crystal & space group & system & method & remark & result \\
\hline
Cu2ZnSnSe3S & P1 & Al on Zn's site & r2SCAN with HSE06 band edges & - & transition level above valence band (+1/0) 0.90 eV; transition level below conduction band (+1/0) 0.01 eV \\
Sc11Nb3O24 & P1 & Mg on Sc's site, site 1a at 0.3 0.64 0.83 & DFT-HSE06 & - & transition level above valence band (+1/-1) 0.94 eV; transition level below conduction band (+1/-1) 3.58 eV \\
wurtzite-stannite copper zinc silicon sulfide & - & Zn-site Al & DFT-HSE06 & further charges may be stable & transition level above valence band (+1/0) 2.31 eV; transition level below conduction band (+1/0) 0.36 eV \\
CuNbO3 & C2/m & interstitial H & DD-RSH-CAM & - & transition level above valence band (+1/0) 2.09 eV; transition level below conduction band (+1/0) 1.03 eV \\
ordered CdSn$_{0.5}$Si$_{0.5}$P$_2$ & I$\bar{4}$, #82 & P-site C & DFT-HSE06 & further charges may be stable & transition level above valence band (+3/0) 0.02 eV; transition level below conduction band (+3/0) 1.94 eV; transition level above valence band (0/-1) 0.20 eV; transition level below conduction band (0/-1) 1.75 eV \\
Ruddlesden-Popper K$_3$Zn$_2$F$_7$ & - & Zn self-interstitial & r2SCAN with HSE06 band edges & further charges may be stable & transition level above valence band (+2/0) 4.28 eV; transition level below conduction band (+2/0) 2.35 eV \\
CaInF$_5$ & C2/c, #15 & In antisite on the Ca site & DFT-HSE06 & - & transition level above valence band (+1/-1) 5.79 eV; transition level below conduction band (+1/-1) 1.58 eV \\
aluminum nitride & - & O interstitial defect & r2SCAN with HSE06 band edges & - & transition level above valence band (+1/0) 1.21 eV; transition level below conduction band (+1/0) 4.39 eV; transition level above valence band (0/-2) 3.37 eV; transition level below conduction band (0/-2) 2.23 eV \\
ordered MoSe$_{0.5}$S$_{1.5}$ & P3m1, #156 & Se antisite on the Mo site, Wyck. 1b, frac. coords. 1/3 2/3 0.49 & r2SCAN+rVV10 with HSE06 band edges & - & transition level above valence band (+1/0) 0.11 eV; transition level below conduction band (+1/0) 1.06 eV; transition level above valence band (0/-1) 0.77 eV; transition level below conduction band (0/-1) 0.40 eV \\
Ag2CdSiTeSe3 & Cm & Se vacancy, site 2a at 0.85 0 0.7 & r2SCAN+rVV10 with HSE06 band edges & - & transition level above valence band (0/-1) 1.02 eV; transition level below conduction band (0/-1) 0.19 eV \\
Ca$_2$MgAs$_2$ & Cmc2$_1$, #36 & As-site vacancy, Wyckoff site 4a, x = 0, y = 0.18, z = 0.75 & r2SCAN+rVV10 with HSE06 band edges & - & transition level above valence band (+2/+1) 0.30 eV; transition level below conduction band (+2/+1) 1.59 eV; transition level above valence band (+1/0) 1.67 eV; transition level below conduction band (+1/0) 0.23 eV; transition level above valence band (0/-1) 1.89 eV; transition level below conduction band (0/-1) 0.01 eV \\
3R-WSe2 & R3m & interstitial H & r2SCAN+rVV10 with HSE06 band edges & - & transition level above valence band (+1/0) 1.12 eV; transition level below conduction band (+1/0) 0.43 eV \\
IGZO & P2/m, #10 & complex of Zn-site Mg and an In-site vacancy, modeled as an ordered alloy & DFT-r2SCAN & Mg_Zn–v_In(-2) can rearrange into a lower defect; Mg_Zn–v_In(-3) can rearrange into a lower defect; Mg_Zn–v_In can rearrange into a lower defect & transition level above valence band (-2/-3) 0.65 eV \\
gallium nitride & - & Ga-site Ru & r2SCAN with HSE06 band edges & further charges may be stable & transition level above valence band (+3/+2) 0.14 eV; transition level below conduction band (+3/+2) 3.06 eV; transition level above valence band (+2/+1) 0.70 eV; transition level below conduction band (+2/+1) 2.50 eV; transition level above valence band (+1/0) 2.34 eV; transition level below conduction band (+1/0) 0.85 eV \\
hexagonal La2O3 & P-3m1 & Hf on La's site next to N on O's site & DFT-r2SCAN & Hf_La–N_O(+5) may not be converged & transition level above valence band (+5/+3) 0.78 eV \\
Ac$_3$Si$_2$S$_8$I & C2/c, #15 & I antisite on the S site, site (0.07, 0.15, 0.54), multiplicity 8, Wyckoff letter f & DFT-HSE06 & - & transition level above valence band (+1/-1) 2.54 eV; transition level below conduction band (+1/-1) 1.47 eV \\